At the RPBE level, LiPd₂Al₃ [P3̄m1] (slab: large) (remark: −1.66 eV on another face) shows a RPBE ΔE_ads(*O) of -2.31 eV. At the RPBE level, the (100) surface of W2GaGeSi2 [Aem2] (slab: large) shows a RPBE ΔE_ads(*O) of -0.80 eV.